DFT results

PBEsol run on Mn4HgPb [P-6m2], -2.4% equibiaxial strain in (10-10) finished: unit-cell edge length c = 5.329 Å, theoretical density = 10.98 g/cm^3, average nearest-neighbor distance = 2.602 Å, minimum first-shell distance around Hg = 2.617 Å, first-shell Hg bond distance (max.) = 2.951 Å, out-of-plane strain ε⊥ for the (10-10) orientation = 1.934 %
PBE run on NaLaTi2O6 [Imm2] (remark: doubtful) finished: hole eff. mass (directional harmonic avg.) = 1.831 m0
rev-vdW-DF2 run on BePbF4 [Pnma], under 2 GPa finished: electron effective mass = 0.77 m0
PBE run on Y3TlZnP4 [P-43m] finished: calculated band gap = 1.03 eV
PBE run on Y3InN4 [R-3m], +2.4% equibiaxial strain in (0001) finished: lattice parameter a = 3.541 Å, unit-cell edge length c = 32.73 Å, theoretical density = 6.134 g/cm^3, average nearest-neighbor distance = 2.449 Å, minimum first-shell distance around Y = 2.429 Å, first-shell Y bond distance (max.) = 2.484 Å
PBEsol run on NiMo3 [P2/m] finished: average nearest-neighbor distance at the 8-coordinate Ni site = 2.645 Å
r²SCAN run on hexagonal NbSi2, -3.6% equibiaxial strain in (0001) finished: lattice parameter a = 4.621 Å, unit-cell edge length c = 6.672 Å, theoretical density = 6.020 g/cm^3, average nearest-neighbor distance = 2.580 Å, minimum first-shell distance around Si = 2.567 Å, first-shell Si bond distance (max.) = 3.270 Å; vs observed: unstrained NbSi2 (CrSi2 type, P6222): a = 4.795, c = 6.589 Å, density = 5.65 g/cm³ (from lattice parameters)
PBEsol run on CdZn3S2Te2 [Cmm2], +1.5% strain along the [001] axis, no transverse cell relaxation finished: calculated band gap = 0.59 eV
revPBE run on SrPd2As2 [I4/mmm] finished: formation energy per atom = -0.78 eV per atom
revPBE run on TaSnS2Se2, sheet, -0.8% biaxial strain in its plane finished: density of electronic states g(E) within roughly 0.2 eV on either side of the Fermi level = 0.396 states/eV per atom
PET-OMat-S+D3(BJ) (machine-learned potential) run on ScSbSe2Te, 2D slab (remark: without LO-TO splitting) finished: highest Γ-point phonon frequency = 259 1/cm
HSE06 run on SiSSe [P3m1], on the lattice of GeSSe finished: calculated minimum direct band gap = 2.137 eV
MACE-MPA-0 (machine-learned potential) run on In2Ga2AsSb3 [R3m] finished: softest optical mode frequency at q = 0 (negative if unstable) = 31.51 1/cm
PBEsol run on TaNb2P3 [Immm] finished: mean atomic volume = 15.8 Å³/atom
r²SCAN run on PbRu2SnO6 [P4/mmm] (remark: doubtful: it includes the strain energy of another functional's geometry) finished: formation energy per atom = -1.02 eV per atom
PBEsol run on InGaN2 [R3m], -0.5% strain applied along the [0001] axis finished: mean atomic volume = 13.4 Å³/atom
rev-vdW-DF2 run on Ti4STe7 [Pm] finished: theoretical density = 5.942 g/cm^3, average nearest-neighbor distance = 2.687 Å, lattice parameter a = 6.374 Å, lattice parameter b = 3.692 Å, unit-cell edge length c = 13.41 Å, cell angle beta (conventional cell) = 98.65 deg
PBE run on TlIn2 [P6/mmm], lattice parameters set to TlBi2 values (remark: doubtful) finished: density of electronic states g(E) within roughly 0.2 eV on either side of the Fermi level = 0.551 states/eV per atom, ⟨vF⟩ = 8.614 10⁵ m/s
PET-OMat-S (machine-learned potential) run on hexagonal close-packed Os, +2.25% (0001) biaxial strain, out-of-plane dimension fixed (remark: without LO-TO splitting) finished: highest Γ-point phonon frequency = 187 1/cm
HSE06@PBE run on HfGeSi2O8 [I-4m2], +2% biaxial strain in the (110) plane, other dimensions held finished: calculated minimum direct band gap = 2.727 eV
PBE run on Ga2AlInSb4 [Pmm2] finished: mean atomic volume = 31.7 Å³/atom
HSE06 run on GaAl2P2As [P3m1] finished: calculated band gap = 2.13 eV
optB86b-vdW run on Si2C3 [Imma], under 3 GPa (remark: doubtful: the k-mesh, or the interpolation on it, may be too coarse) finished: density of electronic states g(E) within roughly 0.2 eV on either side of the Fermi level = 0.232 states/eV per atom
r²SCAN run on K3NaTe2O8 [P-3m1] finished: single-crystal elastic constant C33 = 89.22 GPa, single-crystal elastic constant C44 = 9.68 GPa, ν_VRH = 0.286, polycrystalline longitudinal sound velocity = 3.814 km/s, aggregate shear-wave velocity VS = 2.087 km/s, θD from elastic constants = 267.7 K
revPBE run on MoTe2, sheet finished: ionization energy = 4.80 eV
PET-OMat-S+D3(BJ) (machine-learned potential) run on SnSi3C4 [P3m1] finished: formation energy per atom = 0.08 eV per atom
PBE run on Ti6Ni7Al16 [Fm-3m] finished: net magnetization = 0.00 μB/atom
PBEsol run on Pd3Ni3GeSi2 [P-6], -3% equibiaxial strain in (0001) (remark: doubtful) finished: strain energy per atom = 11.94 meV atom⁻¹
MACE-MPA-0 (machine-learned potential) run on MnCoNi6 [Pmm2] finished: mean atomic volume = 11.2 Å³/atom
PBE run on In2Al2SbPAs2 [P1], ordered, space group P1, 56% unlike pairs finished: calculated band gap = 0.33 eV
LDA run on MgZn7O8 [P3m1], -1% equibiaxial strain in (0001) finished: calculated band gap = 0.83 eV
MACE-MPA-0 (machine-learned potential) run on AuCuFe2Bi2 [P-4m2] (remark: doubtful: it relaxed to a cell whose proportions differ from the given one's by over 8%) finished: B0 = 76 GPa